Calculated properties

A sheet of WMo2SSe5 (Cm) (2 layers) was studied in rev-vdW-DF2 (remark: doubtful), where its VBM depth below vacuum equals 5.54 eV.
The (110) surface of Nb2RhCo (P4/mmm) (5.9 Å film) was studied in r2SCAN-L, where its electron work function equals 4.19 eV.